Simulation summary

the reaction cyclo[CH2CH2CH2CH2CH2CH2CHCH]* → cyclo[CH2CH2CH2CHCH2CH2CHCH]* + H* on Al/Ir-terminated IrAl(110) / r2SCAN+rVV10//rev-vdW-DF2 (remark: not checked against measurements) / reaction energy E_rxn, non-interacting separate adsorbates 0.36 eV
bare Mo(110) slab, reaction C4H11OSi* + H2 → SiMe3(OMe) + H* at a full inhibitor layer of methoxytrimethylsilane (bound by SiMe3(OMe) → SiC4H11O* + ½ H2; 2.6 per nm²), in-plane cell area 1.54 nm² / r2SCAN+rVV10 (remark: this method missed its lab check on layers' densities and losses) / reaction energy with the products still adsorbed, referenced to the separated reactants -0.51 eV / reaction energy from the separated reactants to the separated products 0.38 eV / energy required to desorb the gaseous product 0.89 eV
reaction HI* + O* → OH* + I* on Ru(0001) precovered with 11.8 O per nm², slab cell with a surface area of 1.02 nm² / RPBE//rev-vdW-DF2 (remark: not checked against measurements) / reaction energy E_rxn, non-interacting separate adsorbates -1.16 eV
*Rh(CH2CHCH2)(CO)2 + *O → *Rh(CO)2 + *CH2CHCH2O on Rh(111) / RPBE//rev-vdW-DF2 (remark: this method puts whole depositions too far uphill) / reaction energy E_rxn, non-interacting separate adsorbates 0.94 eV
H-terminated Si(110) (one H per top-layer Si atom), reaction Si-H* + SiCl4 → Si-SiCl3* + HCl, in-plane cell area 1.25 nm² / optB88-vdW//r2SCAN+rVV10 (remark: not checked against measurements) / reaction energy with the products still adsorbed, referenced to the separated reactants 0.34 eV / reaction energy from the separated reactants to the separated products 0.60 eV / energy required to desorb the gaseous product 0.26 eV
amorphous SiO2, reaction Si-O + H2 → Si-H + H-O of one molecule with one Si-O bond, mean over 3 typical bonds / PBE0-D3(BJ) on r2SCAN+rVV10 geometries (remark: the same calculation in r2SCAN+rVV10 missed its lab check on reaction energies; a learned potential made the glass) / E(product) − E(empty glass) − E(free molecule) 1.41 eV
TiN(111) with a full monolayer of O at the next-layer N lattice sites and 1/3 ML H bonded to O, reaction O-H* + HfCp2Cl2 → O-Hf(C5H5)Cl2* + CpH (HfCp2Cl2 = dichlorobis(cyclopentadienyl)hafnium), in-plane cell area 0.93 nm² / optB88-vdW//r2SCAN+rVV10 (remark: not checked against measurements) / reaction energy with the products still adsorbed, referenced to the separated reactants -1.60 eV / reaction energy from the separated reactants to the separated products -1.07 eV / energy required to desorb the gaseous product 0.53 eV
CH3C(O)2CHC(CH3)O(ads) → CH3C(CH)O(ads) + CH3C(O)O(ads) on Ir(211) / RPBE//rev-vdW-DF2 (remark: not checked against measurements) / reaction energy E_rxn, non-interacting separate adsorbates -2.16 eV
hydrogenated a-SiC containing 42 atom % H (Si40C44H60 supercell), reaction Si-Si + NH3 → Si-NH2 + H-Si of one molecule with one Si-Si bond, min. found across such bonds / PBE0-D3(BJ) on r2SCAN+rVV10 geometries (remark: the same calculation in r2SCAN+rVV10 missed its lab check on reaction energies; the glass is a bond-switching model) / E(product) − E(empty glass) − E(free molecule) -0.29 eV